DFT results

interstitial La in fluorinated silica glass (SiOF) containing 7% F, charge state +3, E_F at midgap, averaged over the lowest-energy site of each cell
functional: DFT-r2SCAN
remark: not checked against measurements; the glass is a bond-switching model
solution energy (against bulk La): 0.34 eV
solution energy (against a free La atom): -3.59 eV

amorphous-phase InGaZnO4, O atom (neighbours Ga at 1.85 Å (which has 4 O), Ga at 1.89 Å (4 O), Zn at 1.93 Å (4 O); 3.27 Å from the defect) at an O vacancy (charge +2; the missing O was bonded to 2 In and 1 Zn; nearest metals In at 2.2 Å, Ga at 2.4 Å, Zn at 2.7 Å, Ga at 3.0 Å and In at 3.0 Å), 1 eV smearing, energy calibration from the experimental ZnO peak position
functional: r2SCAN with half a core hole
remark: not checked against measurements; a learned potential made the glass
peak cross-section of the O K-edge absorption (the only peak): 1.30 Mb

amorphous Al2O3 with 7.2 × 10¹⁴ F atoms/cm², reaction F* + HfCl4 → Cl* + HfFCl3, 1.11 nm² periodic slab model
functional: rev-vdW-DF2//r2SCAN+rVV10
remark: r2SCAN+rVV10 missed its lab check on barriers; a higher saddle may lie on the way; a lower path may exist; one patch of a glass that a learned potential made; other bonds change too; the saddle may be that of another motion; the slab has a lower form
transition-state energy (relative to the separated reactants): -0.51 eV

beta-silicon nitride, As_N, N(6h) site, q = 0, As relaxed off-center
functional: DFT-r2SCAN
on-site force constant of As (softest direction): 9.8 eV/Å²
on-site force constant of As (intermediate direction): 23.1 eV/Å²
on-site force constant of As (stiffest direction): 35.0 eV/Å²